{"formula": "Ti6InSb2", "sg": "P-62m", "xc": "r2SCAN meta-GGA", "C11 [GPa]": 183, "C12 [GPa]": 104, "C13 [GPa]": 89.5, "C33 [GPa]": 138, "C44 [GPa]": 56.3}
{"formula": "Ra2UTiO6", "sg": "I4/mmm", "xc": "r²SCAN+U", "EFG V_zz (Ra) [×10²¹ V/m²]": -1.31, "EFG asymmetry parameter η at the Ra site": 0.05, "EFG V_zz (Ti) [×10²¹ V/m²]": 2.95, "EFG asymmetry parameter η at the Ti site": 0.02, "size of the Ti NMR quadrupolar coupling C_Q [MHz]": 17.6, "max. NQR freq. (Ti) [MHz]": 3.78}
{"formula": "CoGaBrCl4", "sg": "P-1", "xc": "r²SCAN+U+rVV10 shifted to the HSE06 gap", "direct optical absorption onset E_onset at 1 μm⁻¹ [eV]": 3.95, "calculated absorption edge offset above E_g [eV]": 0.05, "direct optical absorption onset E_onset at 10 μm⁻¹ [eV]": 4.88, "direct-transition absorption coefficient α(589 nm) [per μm]": 0.00, "η_max of an ideal 0.5 μm thick solar cell (direct transitions only) [%]": 0.0}
{"formula": "CoRu3Ir12", "sg": "P4/mmm", "xc": "r2SCAN meta-GGA", "avg. Bader vol. (Co) [Å³]": 9.4, "avg. Bader vol. (Ru) [Å³]": 12.4, "avg. Bader vol. (Ir) [Å³]": 14.7}
{"formula": "Ga1 Mg1 Te3", "sg": "P2₁/m, monoclinic", "xc": "r²SCAN+rVV10", "lightness (L*)": 64, "CIELAB a*": 5, "b*": 10, "C*": 12}
{"formula": "Co2 Ge1 Sc1", "sg": "Fm3̄m, cubic", "xc": "r2SCAN meta-GGA", "reflection dip wavelength λ_dip [nm]": 690, "R at the reflectance dip [%]": 43}
{"formula": "Au3 Ca4 Sn1", "sg": "R3̄m, rhombohedral", "xc": "r2SCAN meta-GGA", "5d orbital population per Au atom (occupied states)": 9.8, "Au 5d-band center vs. E_F (occupied states) [eV]": -4.67, "5s orbital population per Sn atom (occupied states)": 1.7, "Sn 5s-band center vs. E_F (occupied states) [eV]": -7.20, "5p orbital population per Sn atom (occupied states)": 4.1, "Sn 5p-band center vs. E_F (occupied states) [eV]": -1.69}
{"formula": "iridium ditelluride", "sg": "C2, monoclinic", "xc": "r²SCAN+rVV10", "ε″ (interband, 0.5 eV)": 34, "ε″ (interband, 0.75 eV)": 28, "ε″ (interband, 1 eV)": 28, "ε″ (interband, 1.25 eV)": 19, "ε″ (interband, 1.5 eV)": 18, "ε″ (interband, 2 eV)": 17}
{"formula": "C1 P1 Se2 Y4", "sg": "P2/m, monoclinic", "xc": "r2SCAN meta-GGA", "ħω_p (intraband, unscreened) [eV]": 3.58, "lowest principal unscreened plasma frequency [eV]": 3.21, "lowest plasmon energy [eV]": 1.23, "spectral width of the transmission window above the plasmon [eV]": 0.32, "percentage of solar radiation absorbed by an opaque slab [%]": 66, "luminous transmittance of a 10 nm thick film [%]": 51}
{"formula": "YIr2", "sg": "P63/mmc", "xc": "r2SCAN meta-GGA", "electronic density of states N(E_F) with SO coupling [per eV per atom]": 0.23, "atomisation energy per atom including spin-orbit effects [eV/atom]": 6.50}
{"formula": "Ca2 In1 O6 Sb1", "sg": "P2₁/c, monoclinic", "xc": "r2SCAN meta-GGA", "C46 [GPa]": -1.7}
{"formula": "O1 Pd1 Sc2 Zr1", "sg": "P4/mmm, tetragonal", "xc": "r2SCAN meta-GGA", "ε″ (interband, 3 eV)": 6.8, "ε″ (interband, 5 eV)": 7.8}